Computed values

HNEtMe adsorbed on α-quartz SiO2(0001) with 9.7 geminal silanols per nm², molecularly adsorbed at 0.70 per nm² by rev-vdW-DF2//r²SCAN+rVV10 (remark: the same calculation in r2SCAN+rVV10 missed its lab check; at best metastable, as a reacted form is lower in r2SCAN+rVV10) -> E_slab+ads − E_slab − E_ads,free -0.76 eV
hexafluoroacetylacetone (enol) adsorbed on Si(100)-(2×1), with one Cl on each dimer atom, molecularly adsorbed at 0.85 per nm² by rev-vdW-DF2//r²SCAN+rVV10 (remark: not checked against measurements) -> E_slab+ads − E_slab − E_ads,free -0.35 eV
atomic F adsorbed on fluorinated α-Al2O3(0001), with 5.1 terminal F and 5.1 bridging F per nm², 0.73 adsorbates per nm² by ωB97M-V//r²SCAN+rVV10 (remark: not checked against measurements; a bond of the surface opens) -> E_slab+ads − E_slab − E_ads,free -0.87 eV, E_ads (vs. ½ F2) -0.05 eV
WCl5 on a fluorinated monoclinic HfO2(001) slab with 7.6 F in bridging sites per nm², molecularly adsorbed at 0.95 per nm² by HSE06-D3//r²SCAN+rVV10 (remark: not checked against measurements; one of several forms of this termination; the surface is metastable, as it has a lower form) -> E_slab+ads − E_slab − E_ads,free -2.03 eV